First-principles data

| crystal | observed | theory | remark | result |
|---|---|---|---|---|
| F-43m ZnSe(110) on F-43m GaAs(110) | the interface of GaAs with ZnSe: valence band offset 0.96 eV (in size, ZnSe deposited on GaAs at 300 C) | r2SCAN+rVV10 | - | valence band offset Ev(ZnSe) − Ev(GaAs) -0.85 eV |
| trigonal Si3N4 (10-10) on cubic AlAs (110) | - | r2SCAN+rVV10 with HSE06 band edges | - | valence band offset Ev(Si3N4) − Ev(AlAs) -2.13 eV; conduction band offset Ec(Si3N4) − Ec(AlAs) 2.04 eV |
| hexagonal SrAgP (0001) on rhombohedral RbTbSe2 (0001) | - | r2SCAN+rVV10 with HSE06 band edges | 4f levels left out | valence band offset Ev(SrAgP) − Ev(RbTbSe2) 2.41 eV; conduction band offset Ec(SrAgP) − Ec(RbTbSe2) 0.82 eV |
| B3 BeTe (110) on tetragonal CdSnP2 (110), fit 4 | - | DFT-HSE06 | this method missed its lab check | valence band offset Ev(BeTe) − Ev(CdSnP2) -0.02 eV; conduction band offset Ec(BeTe) − Ec(CdSnP2) 1.16 eV |
| cubic Ag2O (110) on orthorhombic Ag2SiO3 (001) | - | r2SCAN+rVV10 with HSE06 band edges | - | valence band offset Ev(Ag2O) − Ev(Ag2SiO3) 0.79 eV; conduction band offset Ec(Ag2O) − Ec(Ag2SiO3) -0.20 eV |
| hexagonal CuI (11-20) on monoclinic ZnSiO3 (110) | - | r2SCAN+rVV10 with HSE06 band edges | - | valence band offset Ev(CuI) − Ev(ZnSiO3) 3.34 eV; conduction band offset Ec(CuI) − Ec(ZnSiO3) 0.38 eV |
| tetragonal AlGaAs2 (112) [zincblende (110)] on cubic Si (110), fit 3 | - | DFT-HSE06 | not checked against measurements | valence band offset Ev(AlGaAs2) − Ev(Si) -0.16 eV; conduction band offset Ec(AlGaAs2) − Ec(Si) 0.48 eV |
| C54 RuAl2 (111) on cubic GaSb (110) | - | r2SCAN+rVV10 with HSE06 band edges | - | valence band offset Ev(RuAl2) − Ev(GaSb) 0.40 eV; conduction band offset Ec(RuAl2) − Ec(GaSb) 0.38 eV |
| columbite-type MgNb2O6 (110) on orthorhombic SrSi6N8 (010) | - | r2SCAN+rVV10 with HSE06 band edges | - | valence band offset Ev(MgNb2O6) − Ev(SrSi6N8) -1.86 eV; conduction band offset Ec(MgNb2O6) − Ec(SrSi6N8) -1.12 eV |
| half-Heusler LiAlGe (110) on rhombohedral LiRhO2 (10-14) | - | r2SCAN+rVV10 with HSE06 band edges | - | valence band offset Ev(LiAlGe) − Ev(LiRhO2) 2.11 eV; conduction band offset Ec(LiAlGe) − Ec(LiRhO2) -0.94 eV |
| orthorhombic La4O4Se3 (110) on orthorhombic BaBr2 (101) | - | r2SCAN+rVV10 with HSE06 band edges | - | valence band offset Ev(La4O4Se3) − Ev(BaBr2) 2.06 eV; conduction band offset Ec(La4O4Se3) − Ec(BaBr2) -0.91 eV |
| Fd-3m Mg2GeO4(111) on Pbcn CaNb2O6(100) | - | r2SCAN+rVV10 with HSE06 band edges | - | valence band offset Ev(Mg2GeO4) − Ev(CaNb2O6) 1.14 eV; conduction band offset Ec(Mg2GeO4) − Ec(CaNb2O6) 1.11 eV |